rock-salt GaAs (Fm-3m) by hybrid DFT (HSE06) -> N(E) within ~0.2 eV of E_F 0.466 states/eV per atom, mean Fermi velocity ⟨v_F⟩ 10.44 10⁵ m/s
Ag4Al3 (I4mm) by revTPSS (remark: doubtful) -> N(E) within ~0.2 eV of E_F 0.396 states/eV per atom
In6GaBi (P4/mmm), +1.5% biaxial strain in the (100) plane by DFT (r2SCAN) -> N(E) within ~0.2 eV of E_F 0.431 states/eV per atom, average in-plane normal stress (+ tensile, − compressive) 0.567 GPa
TiMnPdCd (Pmmm), +1.5% biaxial strain in the (010) plane by MS0 (remark: doubtful) -> N(E) within ~0.2 eV of E_F 0.684 states/eV per atom, mean Fermi velocity ⟨v_F⟩ 3.671 10⁵ m/s, near-E_F spin polarization -23.43 %, highest spin moment of any atom 3.338 μ_B
Zr4PbSiN2 (P2/m) by DFT (r2SCAN) -> N(E) within ~0.2 eV of E_F 0.384 states/eV per atom, polycrystalline shear modulus in the Voigt-Reuss-Hill approximation 64.04 GPa, Young's modulus (Voigt–Reuss–Hill average) 167.7 GPa, ν_H 0.309, longitudinal acoustic velocity (polycrystalline average) 5.490 km/s, polycrystalline transverse sound velocity 2.887 km/s
YMnNiP2 (I-4m2) by N12-SX -> N(E) within ~0.2 eV of E_F 0.227 states/eV per atom
NbPd2 (Immm), +3% uniaxial strain along [100] by DFT (LDA) -> N(E) within ~0.2 eV of E_F 0.634 states/eV per atom, mean Fermi velocity ⟨v_F⟩ 4.903 10⁵ m/s
Pd2CoSn4 (C2/m) by WC -> N(E) within ~0.2 eV of E_F 0.486 states/eV per atom
SrZn5 (F-43m), on the lattice of SrAg5 by MS-PBEl -> N(E) within ~0.2 eV of E_F 0.380 states/eV per atom
Ba2AlO4 (I4/mmm) by DFT (r2SCAN) -> N(E) within ~0.2 eV of E_F 1.040 states/eV per atom, polycrystalline shear modulus in the Voigt-Reuss-Hill approximation 42.67 GPa, Young's modulus (Voigt–Reuss–Hill average) 111.6 GPa, c11 151.4 GPa, c12 74.55 GPa, c13 66.48 GPa
Ir4Ni3Ag (P-4m2) by r2SCAN-L -> N(E) within ~0.2 eV of E_F 1.158 states/eV per atom
BaSrMgGa2Bi4 (Cm) by PBEsol+D3(BJ) (remark: doubtful) -> N(E) within ~0.2 eV of E_F 0.233 states/eV per atom